Computed values

PbAt$_{2}$ [C2/m], substitutional Br impurity at the At site, 1 out of 24 by HSE06 (remark: doubtful: it includes the strain energy of another functional's geometry) → substitution energy -0.08 eV
Si4Ge3Sn [Cmm2], neutral Sn vacancy, 32-atom cell by GFN1-xTB (tight binding) → computed occupied-unoccupied gap 0.000 eV
Sc6MnBi2 [P-62m] by r2SCAN → cell parameter a 7.706 Å, c lattice constant 3.998 Å
In$_{8}$N$_{5}$As$_{3}$ [P3m1], neutral N vacancy defect (site 1 of 5), 48-atom supercell by r2SCAN → DOS near E$_{F}$ (about ±0.4 eV) 0.138 states/eV per atom